Simulation summary

At the HSE06 level, ordered Mg0.5Cd0.5O (space group I-42d, #122) shows a calculated band gap of 2.67 eV. According to PBE0, the Ti-Ru-Al compound TiRuAl2 (space group F-43m, #216) (under biaxial strain of -1.2% in the (001) plane) has a calculated band gap of 1.55 eV. At the HSE06+D3 level, LiH2I (space group Pmmn, #59) shows a calculated band gap of 5.29 eV. At the r2SCAN+SOC level, the Zr-Ti-Cu compound Zr4TiCu (space group P4/mmm, #123) shows a calculated band gap of 0.00 eV. At the HSEsol level, K2S (space group Fm-3m) shows a calculated band gap of 3.34 eV. According to HSE06, HfZr2C3 (space group P3m1) (-1.6% biaxial strain in the (0001) plane) has a calculated band gap of 0.86 eV. According to vdW-DF3-opt1, TaNb2Ge6 (space group C222) has a calculated band gap of 0.00 eV. At the HSE06 level, ordered NaMg0.5Hg0.5F3 (space group R3, #146) (-1% [1-100] uniaxial strain) shows a calculated band gap of 5.03 eV.